Formula  Space group  Method  Result  experimental value
MgHfAg2  Fm-3m, #225  DFT-PBEsol  elastic constant C44 65.82 GPa; Poisson's ratio (Hill average) 0.340; longitudinal speed of sound in a polycrystal 4.105 km/s; transverse speed of sound in a polycrystal 2.023 km/s; elastic Debye temperature 257.5 K  -
Ca3Ir2Au  P4/mmm, #123  DFT-PBEsol  elastic constant C44 46.34 GPa; Poisson's ratio (Hill average) 0.311; longitudinal speed of sound in a polycrystal 3.599 km/s; transverse speed of sound in a polycrystal 1.883 km/s; elastic Debye temperature 231.1 K  -
Hf2Zr3VN6  P-62m  SevenNet-l3i5 (machine-learned potential)  elastic constant C44 97.62 GPa; Poisson's ratio (Hill average) 0.279; longitudinal speed of sound in a polycrystal 6.407 km/s; transverse speed of sound in a polycrystal 3.549 km/s; elastic Debye temperature 520.5 K  -
Pb2H2O2ClBr  P3m1, #156  SevenNet-0 (machine-learned potential)  elastic constant C44 8.56 GPa; Poisson's ratio (Hill average) 0.354; longitudinal speed of sound in a polycrystal 2.914 km/s; transverse speed of sound in a polycrystal 1.384 km/s; elastic Debye temperature 169.9 K  -
Pd2AgCu3  P4/mmm  PET-OMAD-S (machine-learned potential)  elastic constant C44 97.53 GPa; Poisson's ratio (Hill average) 0.390  -
In5AlAs3P3  P3m1  PET-MAD-S 1.6 (machine-learned potential)  elastic constant C44 25.92 GPa; Poisson's ratio (Hill average) 0.298; Vickers hardness (empirical estimate) 4.382 GPa; longitudinal speed of sound in a polycrystal 4.556 km/s; transverse speed of sound in a polycrystal 2.442 km/s; elastic Debye temperature 273.6 K  -
ordered Sn0.8Ge0.2Te  R-3m, #166  MACE-MPA-0 (machine-learned potential)  elastic constant C44 36.63 GPa; Poisson's ratio (Hill average) 0.263; longitudinal speed of sound in a polycrystal 3.313 km/s; transverse speed of sound in a polycrystal 1.879 km/s; elastic Debye temperature 196.9 K  Sn0.8Ge0.2Te (alloy, NaCl type, Fm-3m): Debye temperature 130 K (powder, effective value for Sn atoms, cubic phase, p-type, Mössbauer recoilless fraction)
MgCdHg4Te6  P3m1, #156  SevenNet-0 (machine-learned potential)  elastic constant C44 8.18 GPa; Poisson's ratio (Hill average) 0.370; longitudinal speed of sound in a polycrystal 2.687 km/s; transverse speed of sound in a polycrystal 1.219 km/s; elastic Debye temperature 123.4 K  -